Calculated properties

- GaAl7 (R-3m), (11-20) surface, 6.9 Å film: DFT-LDA E_surf 1.06 J/m²
- InAlPAs (R3m, #160), (11-20) face, 12.2 Å film: r²SCAN+rVV10 (remark: doubtful: it includes the strain energy of another functional's geometry) E_surf 0.78 J/m²
- TaNbCN (R3m, #160), (11-20) face, 6.3 Å film: GGA-PBEsol E_surf 3.04 J/m²
- L12 AlFe3, (111) face, 6.2 Å film: MEAM (force field) E_surf 1.87 J/m²